HSE06 on r²SCAN geometries run on InGaZnO₄ (amorphous, low density, 5.24 g/cm³), O atom (bonded to 1 In, 1 Ga and 2 Zn; 2.96 Å from the defect) at interstitial H (charge -1; as a hydroxyl; nearest metals Zn at 2.5 Å, In at 2.7 Å, Zn at 2.7 Å, Ga at 3.0 Å and Zn at 3.2 Å) (remark: such values missed their lab check; a learned potential made the glass; metals trap two of the electrons, and in HSE06 such forms are almost never as stable as charge +1; includes a lasting rearrangement of the glass) finished: quadrupole coupling C_Q of ¹⁷O = -2.99 MHz